DFT results

Task: estimate the r²SCAN result for Mn7GaN2 in P4/mmm, #123 (remark: the magnetic order is undecided).
Answer: total magnetic moment per atom 1.0 μB per atom
Measurements on Mn3.5Ga0.5N (alloy, perovskite, Pm-3m) find a saturation moment per atom of 0.143 μB (0 K).

Q: What does r²SCAN give for ZrRhCu2 in Pmmn?
A: The volume per atom is 15 Å³/atom.

Q: What does r2SCAN+rVV10 give for Ca2MgSb2 in Pnma, #62?
A: The volume per atom is 29 Å³/atom.

Task: estimate the r²SCAN result for a (10-12) slab of Gd2Ni3Si in P6_3/mmc, #194.
Answer: surface energy 1.3 J/m²